[PBEsol] L12-ordered CrPt₃, Co(Pt), 1 of 24 replaced (remark: doubtful): a-axis lattice constant = 3.851 Å, ⟨d_NN⟩ (dopant site, 12-fold coordination) = 2.677 Å, atomic volume change ΔΩ/Ω_0 = -0.859 %
[r2SCAN] Mg₂CdHgTe₄ in P3m1, trigonal, In(Hg), 1 of 4 replaced: a-axis lattice constant = 4.632 Å, cell length c = 15.07 Å, ⟨d_NN⟩ (dopant site, 4-fold coordination) = 2.915 Å, atomic volume change ΔΩ/Ω_0 = 1.113 %
[HSE06] Ag₂BiSbSe₄ in Imma, orthorhombic: a-axis lattice constant = 8.175 Å, b-axis lattice constant = 8.241 Å, cell length c = 11.61 Å, density = 7.323 g cm⁻³, average nearest-neighbor distance ⟨d_NN⟩ = 2.887 Å, smallest interatomic separation = 2.871 Å
[HSE06] La₃AgSnS₇ in P6₃, hexagonal, Cl(S) (site 2 of 3), 1 of 14 replaced: a-axis lattice constant = 10.46 Å, cell length c = 6.076 Å, avg. dopant–NN distance = 2.888 Å, atomic volume change ΔΩ/Ω_0 = 0.530 %
[r2SCAN] SrZn3Sb3 in R-3: a-axis lattice constant = 7.561 Å, cell length c = 23.81 Å
[r2SCAN] Au4In3SnSb4 in Cm: a-axis lattice constant = 8.087 Å, b-axis lattice constant = 4.660 Å, cell length c = 16.35 Å
[r2SCAN] Rb₄Hg₂O in C2/m, monoclinic: a-axis lattice constant = 17.36 Å, b-axis lattice constant = 4.320 Å, cell length c = 7.255 Å, density = 4.634 g cm⁻³, average nearest-neighbor distance ⟨d_NN⟩ = 2.801 Å, angle between the a and c axes of the conventional cell = 91.44 deg
[r2SCAN] Ru₃Al₂B₂ in Cmmm, orthorhombic, Si(Al), 1 of 10 replaced: a-axis lattice constant = 3.025 Å, b-axis lattice constant = 17.61 Å, cell length c = 2.911 Å, ⟨d_NN⟩ (dopant site, 14-fold coordination) = 2.706 Å, atomic volume change ΔΩ/Ω_0 = -0.451 %
[r2SCAN] YIrSi in Pnma, orthorhombic, Hf(Y), 12.5% Hf-doped: a-axis lattice constant = 6.799 Å, b-axis lattice constant = 4.187 Å, cell length c = 7.433 Å, ⟨d_NN⟩ (dopant site, 16-fold coordination) = 3.137 Å, atomic volume change ΔΩ/Ω_0 = -1.538 %
[PBEsol] GaSn₂Bi in I-42d, tetragonal: a-axis lattice constant = 6.420 Å, cell length c = 12.94 Å, density = 6.429 g cm⁻³, average nearest-neighbor distance ⟨d_NN⟩ = 2.722 Å, smallest interatomic separation = 2.650 Å
[r2SCAN] Ti₃Co₄Cu in R-3m, rhombohedral: a-axis lattice constant = 4.092 Å, cell length c = 20.12 Å
[HSE06] Mg₂GeSe₄ in I-42m, tetragonal: a-axis lattice constant = 6.159 Å, cell length c = 10.24 Å, density = 3.736 g cm⁻³, average nearest-neighbor distance ⟨d_NN⟩ = 2.421 Å, smallest interatomic separation = 2.356 Å
[r2SCAN] silicon carbide (SiC) in P3m1, trigonal, Zn(Si) (site 4 of 5), 1 of 20 replaced: a-axis lattice constant = 3.082 Å, cell length c = 12.70 Å, ⟨d_NN⟩ (dopant site, 4-fold coordination) = 2.044 Å, atomic volume change ΔΩ/Ω_0 = 1.089 %
[PBEsol] TaVFe₄ in F-43m, cubic, Ru(Fe), 1 of 16 replaced (remark: doubtful): a-axis lattice constant = 6.613 Å, ⟨d_NN⟩ (dopant site, 6-fold coordination) = 2.397 Å, atomic volume change ΔΩ/Ω_0 = 1.723 %
[r2SCAN] Sc₃ZnN₂ in P6₃/mmc, hexagonal, In(Zn), 1 of 8 replaced: a-axis lattice constant = 3.197 Å, cell length c = 19.55 Å, ⟨d_NN⟩ (dopant site, 12-fold coordination) = 3.128 Å, atomic volume change ΔΩ/Ω_0 = 0.843 %
[PBEsol] monoclinic gadolinium oxyorthosilicate, Nd(Gd) (9-fold site), 1 of 8 replaced: a-axis lattice constant = 9.127 Å, b-axis lattice constant = 7.016 Å, cell length c = 6.733 Å, ⟨d_NN⟩ (dopant site, 9-fold coordination) = 2.500 Å, atomic volume change ΔΩ/Ω_0 = 0.629 %